crystal	system	theory	remark	forward barrier E_a,fwd, referenced to the adsorbed reactant [eV]
reaction Cu(dmap)2* → Cu(CH3N(CH3)CH2C(CH3)O)(dmap)* + H* on Al-terminated θ-CuAl2(001) precovered with 21.9 Cu per nm²	1.83 nm² cell, dmap: 1-dimethylamino-2-propoxide	r2SCAN+rVV10//rev-vdW-DF2	the same calculation in rev-vdW-DF2 missed its lab check on clean surfaces' barriers; the surface itself rearranges; a bond is so stretched that an adsorbate may be little more than its pieces; the layer has a lower arrangement that the search missed; the barrier may be far too high, as the path may not begin at the reactant's lowest pose; the layer rearranges into a lower form than its reference; the layer is metastable	1.37